crystal, space group, system, theory, remark, result
HfZrSn₂S₈, #10, "neutral Cu interstitial, 24-atom cell", r²SCAN+D3(BJ), doubtful, total spin moment per cell 0.398 μB; largest local magnetic moment (spin contribution) 0.045 μB
Zn₂Mo₃O₈, #186, "Cr incorporated on the Zn sublattice (4-fold site), 1 in 4", r²SCAN+rVV10, doubtful: this method may have relaxed the cell to another structure than the given one, total spin moment per cell 4 μB; largest local magnetic moment (spin contribution) 2.515 μB
InAl₃As₄, #156, "neutral As vacancy defect (site 2 of 4), 32-atom cell", DFT (r2SCAN), "doubtful: the moment doesn't fit the electron count, so bands are partly filled on this k-mesh", total spin moment per cell 0.890 μB; largest local magnetic moment (spin contribution) 0.060 μB
Na2Li2NpO5, Cm, "Ag substituting for Na (site 1 of 2), 1 in 8", DFT (r2SCAN), -, total spin moment per cell 4 μB; largest local magnetic moment (spin contribution) 0.973 μB
RaCuB₂O₅, #5, "neutral native Cu interstitial, 27-atom cell", DFT (r2SCAN), doubtful, total spin moment per cell 2 μB
Rb₄Cl₃Br, #139, "Te incorporated on the Cl sublattice (site 1 of 2), 1 in 15", r²SCAN+rVV10, -, total spin moment per cell 1 μB; largest local magnetic moment (spin contribution) 0.731 μB
stannite-type Cu₂ZnGeTe₄, -, "Cr incorporated on the Zn sublattice, 1 in 4", DFT (r2SCAN), -, total spin moment per cell 3.999 μB; largest local magnetic moment (spin contribution) 3.892 μB
theta-Al2O3, C2/m, "Re substituting for Al (4-fold site), 4.17% Re", DFT (r2SCAN), -, total spin moment per cell 2 μB; largest local magnetic moment (spin contribution) 1.076 μB
Zn8SSe7, P1, "Fe substituting for Zn (site 3 of 6), 1 in 24", DFT (LDA), -, total spin moment per cell 3.999 μB; largest local magnetic moment (spin contribution) 3.092 μB
hexagonal GST147, -, "Ta incorporated on the Sb sublattice (site 2 of 2), 1 in 12", hybrid DFT (HSE06), -, total spin moment per cell 2 μB; largest local magnetic moment (spin contribution) 1.337 μB
alpha-cristobalite germanium(IV) oxide, -, "Sc incorporated on the Ge sublattice, 1 in 8", DFT (r2SCAN), -, total spin moment per cell 1 μB; largest local magnetic moment (spin contribution) 0.432 μB
orthorhombic lanthanum scandium oxide, #62, "P incorporated on the O sublattice (5-fold site), 8.33% P", vdW-DF-cx, -, total spin moment per cell 1 μB; largest local magnetic moment (spin contribution) 0.500 μB